Computed values

formula & system & method & remark & result \\
\hline
adsorbed SiCl$_3$OH on Si-terminated tetragonal WSi$_2$(112) & - & RPBE//rev-vdW-DF2 & the same calculation in rev-vdW-DF2 missed its lab check & adsorption energy (negative values indicate binding) 0.12 eV; ΔE$_f$ [H$_2$O(g)/SiH$_4$(g)/HCl(g)/H$_2$(g) reference] -2.71 eV \\
MeOH adsorbed on fluorinated monoclinic ZrO2(-111), with 18.0 F per nm² & intact molecule, surface coverage 0.75 nm^-2 & HSE06-D3//r2SCAN+rVV10 & not checked against measurements; the surface is metastable, as it has a lower form; a bond of the surface opens & E$_{ads}$ (negative for stable adsorption) -1.28 eV \\
SiMe3(NHSiMe3) adsorbed on amorphous SiO2 with 2.1 OSiMe3 and 2.1 OH per nm² & intact molecule, surface coverage 0.69 nm^-2 & RPBE-D3//r2SCAN+rVV10 & not checked against measurements; one small patch, and a learned potential made the glass; the surface is metastable, as it has a lower form & E$_{ads}$ (negative for stable adsorption) -0.76 eV \\
BF3 adsorbed on Si(111), with one CH3 on each top Si atom & coverage 0.87 per nm², intact & ωB97M-V//r2SCAN+rVV10 & not checked against measurements; at best metastable, as a reacted form is lower in r2SCAN+rVV10 & E$_{ads}$ (negative for stable adsorption) -0.21 eV \\